DFT results

r2SCAN+rVV10 gives GaSn2Bi [I-42d, No. 122] a hyperbolic bandwidth of 0.00 eV, a CIELAB chroma of 5, a lightness in CIE L*a*b* colour space of 73, a colour coordinate a* of -1, a b* of -5 and a lowest plasma energy ħω_p over all polarisations of 1.53 eV.

r2SCAN+rVV10 gives K2MgAu2 [Immm, No. 71] a hyperbolic bandwidth of 0.60 eV, a CIELAB chroma of 4, a lightness in CIE L*a*b* colour space of 80, a colour coordinate a* of 1, a b* of 4 and a lowest plasma energy ħω_p over all polarisations of 3.38 eV.

r2SCAN meta-GGA gives Na7As [P4/mmm, No. 123] a hyperbolic bandwidth of 0.00 eV, a CIELAB chroma of 4, a lightness in CIE L*a*b* colour space of 75, a colour coordinate a* of -1, a b* of 3 and a lowest plasma energy ħω_p over all polarisations of 2.30 eV.

r2SCAN meta-GGA gives Cu8Al2Si [C2/m, No. 12] a hyperbolic bandwidth of 0.00 eV, a CIELAB chroma of 4, a lightness in CIE L*a*b* colour space of 81, a colour coordinate a* of 4, a b* of 2 and a lowest plasma energy ħω_p over all polarisations of 6.81 eV.

r2SCAN+rVV10 gives Ta3C2 [R-3m] a hyperbolic bandwidth of 0.00 eV, a CIELAB chroma of 4, a lightness in CIE L*a*b* colour space of 78, a colour coordinate a* of 1, a b* of 3 and a lowest plasma energy ħω_p over all polarisations of 4.58 eV.

r2SCAN meta-GGA predicts that Al2WN3 [P3m1, No. 156] has a hyperbolic bandwidth of 0.15 eV, a CIELAB chroma of 6, a lightness in CIE L*a*b* colour space of 58, a colour coordinate a* of 0.00, a b* of -6 and a lowest plasma energy ħω_p over all polarisations of 0.04 eV.

r2SCAN meta-GGA gives CuIn4N4 [P-6m2, No. 187] a hyperbolic bandwidth of 0.00 eV, a CIELAB chroma of 8, a lightness in CIE L*a*b* colour space of 53, a colour coordinate a* of 6, a b* of -4 and a solar absorptance of a flat surface of 74 %.

r2SCAN meta-GGA predicts that MgPtIn [F-43m] has a hyperbolic bandwidth of 0.00 eV, a CIELAB chroma of 12, a lightness in CIE L*a*b* colour space of 90, a colour coordinate a* of 0.00, a b* of 12 and a lowest plasma energy ħω_p over all polarisations of 7.21 eV.